DFT results

crystal & symmetry & experimental value & theory & remark & calculated band gap [eV] \\
\hline
ScMg2Pd9 & P4/mmm & - & r²SCAN & - & 0.00 \\
K3DyV2O8 & P-3m1 & - & GW (G0W0@r2SCAN) & 4f levels left out & 6.04 \\
monoclinic Ra$_{2}$AcRuO$_{6}$ & C2/m & - & HSE & - & 2.50 \\
monoclinic Ag$_{3}$CuRh$_{2}$O$_{6}$ & C2/m & - & HSE & - & 0.90 \\
RhPt2Cu5 & I4/mmm & - & r²SCAN & - & 0.00 \\
Ho$_{3}$Ga$_{5}$O$_{12}$ garnet & - & - & HSE & 4f levels left out & 5.31 \\
orthorhombic YAgSnS$_{4}$ & Imma & - & r²SCAN & - & 0.37 \\
monoclinic RbPb$_{2}$MoF$_{8}$ & P2/m & - & HSE & - & 3.43 \\
orthorhombic YMgInS$_{4}$ & Imma & - & HSE & - & 1.72 \\
monoclinic Y$_{3}$Si$_{3}$O$_{10}$F & P2$_{1}$/c & - & HSE & - & 7.05 \\
hexagonal Tb$_{2}$O$_{3}$ & - & Tb2O3 (Ia-3): band gap = 3.7 eV & HSE & 4f levels left out & 5.66 \\
Sr3Cu3Zn2 & Cmcm & - & r²SCAN & - & 0.00 \\